Calculated properties

According to transition-state theory on r2SCAN+rVV10, H2O adsorbed on a full inhibitor layer of bis(dimethylamino)dimethylsilane (bound by SiMe2(NMe2)2 → SiC6H17N2* + ½ H2; 2.0 per nm²) on bare Mo(110) (1.54 nm² cell, gas at 10 Pa) (remark: this method missed its lab check on layers' densities and losses; includes a rearrangement of the surface) has a base-10 logarithm of the equilibrium fractional coverage of the intact adsorbate at 250 °C, without reactions of -9.2. At the transition-state theory on rev-vdW-DF2//r2SCAN+rVV10 level, Mo(C6H6)2 adsorbed on bare TiN(100) (1.16 nm² cell, gas at 10 Pa) (remark: not checked against measurements; a structure isn't fully relaxed) shows a base-10 logarithm of the equilibrium fractional coverage of the intact adsorbate at 250 °C, without reactions of -5.9.